DFT results

| Formula | Functional | Result |
|---|---|---|
| ZrSSe/Mo0.25W0.75Se2 bilayer | HSE06 with r2SCAN's spin-orbit shift | calculated bandgap of Mo0.25W0.75Se2 1.74 eV; calculated bandgap of ZrSSe 1.38 eV |
| In2Se3-tet/HfNBr bilayer | HSE06 with r2SCAN's spin-orbit shift | calculated bandgap of HfNBr 2.97 eV; calculated bandgap of In2Se3-tet 1.50 eV |